First-principles data

At the r2SCAN level, Ba₃Zn₃Al (Cmcm, No. 63) shows an avg. Bader vol. (Ba) of 32.5 Å^3, an avg. Bader vol. (Zn) of 30.6 Å^3 and an avg. Bader vol. (Al) of 29.1 Å^3.
According to r2SCAN, BaMg₄AuZn₂ (R3̄m, No. 166) has an avg. Bader vol. (Ba) of 33.6 Å^3, an avg. Bader vol. (Mg) of 10.7 Å^3, an avg. Bader vol. (Au) of 41.6 Å^3 and an avg. Bader vol. (Zn) of 37.7 Å^3.
At the r2SCAN level, ScPd6In (P4/mmm) shows an avg. Bader vol. (Sc) of 9.8 Å^3, an avg. Bader vol. (Pd) of 17.0 Å^3 and an avg. Bader vol. (In) of 14.7 Å^3.
According to r2SCAN, Li₂TaSbO₆ (R3, No. 146) has an avg. Bader vol. (Li) of 3.0 Å^3, an avg. Bader vol. (Ta) of 8.9 Å^3, an avg. Bader vol. (Sb) of 8.7 Å^3 and an avg. Bader vol. (O) of 13.3 Å^3.
At the r2SCAN level, Mg₃In₆Ga₂ (I4/mmm, No. 139) shows an avg. Bader vol. (Mg) of 8.6 Å^3, an avg. Bader vol. (In) of 30.8 Å^3 and an avg. Bader vol. (Ga) of 28.5 Å^3.
At the r²SCAN+U level, LaW₈O₂₄ (I4/mmm, No. 139) shows an avg. Bader vol. (La) of 16.4 Å^3, an avg. Bader vol. (W) of 8.9 Å^3 and an avg. Bader vol. (O) of 14.4 Å^3.
At the r²SCAN+rVV10 level, BaSe₂O₅ (barium diselenite) (C2/c, No. 15) shows an avg. Bader vol. (Ba) of 24.2 Å^3, an avg. Bader vol. (Se) of 14.3 Å^3 and an avg. Bader vol. (O) of 15.3 Å^3.
According to r2SCAN, Mn5Ge2 (Ibam) has an avg. Bader vol. (Mn) of 12.7 Å^3 and an avg. Bader vol. (Ge) of 19.2 Å^3.
At the r²SCAN+U level, Rb2Cu3FeF12 (P1) shows an avg. Bader vol. (Rb) of 29.4 Å^3, an avg. Bader vol. (Cu) of 8.1 Å^3, an avg. Bader vol. (Fe) of 7.1 Å^3 and an avg. Bader vol. (F) of 14.6 Å^3.
According to r2SCAN, benitoite-type BaTiGe₃O₉ has an avg. Bader vol. (Ba) of 27.0 Å^3, an avg. Bader vol. (Ti) of 6.8 Å^3, an avg. Bader vol. (Ge) of 7.9 Å^3 and an avg. Bader vol. (O) of 15.9 Å^3.
At the r2SCAN level, BaLa₄Ag₅ (P4/mmm, No. 123) shows an avg. Bader vol. (Ba) of 29.8 Å^3, an avg. Bader vol. (La) of 25.0 Å^3 and an avg. Bader vol. (Ag) of 31.8 Å^3.
According to r²SCAN+U, Na₂Fe(AsO₄)(CO₃) (P2₁/m, No. 11) has an avg. Bader vol. (Na) of 8.8 Å^3, an avg. Bader vol. (Fe) of 8.0 Å^3, an avg. Bader vol. (C) of 3.4 Å^3, an avg. Bader vol. (As) of 7.7 Å^3 and an avg. Bader vol. (O) of 16.7 Å^3.
According to r²SCAN+U, AgMgMnCl₆ (P3̄1c, No. 163) has an avg. Bader vol. (Ag) of 18.2 Å^3, an avg. Bader vol. (Mg) of 5.5 Å^3, an avg. Bader vol. (Mn) of 10.1 Å^3 and an avg. Bader vol. (Cl) of 27.8 Å^3.
According to r2SCAN, Sr₂Ir₃PdSn₄ (P4̄m2, No. 115) has an avg. Bader vol. (Sr) of 18.8 Å^3, an avg. Bader vol. (Ir) of 27.6 Å^3, an avg. Bader vol. (Pd) of 21.9 Å^3 and an avg. Bader vol. (Sn) of 20.9 Å^3.
At the r2SCAN level, Mg₃Ru₅P₄ (Pm, No. 6) shows an avg. Bader vol. (Mg) of 5.3 Å^3, an avg. Bader vol. (Ru) of 17.4 Å^3 and an avg. Bader vol. (P) of 16.5 Å^3.
At the r2SCAN level, MgAuAs (F4̄3m, No. 216) shows an avg. Bader vol. (Mg) of 6.2 Å^3, an avg. Bader vol. (Au) of 28.2 Å^3 and an avg. Bader vol. (As) of 25.8 Å^3.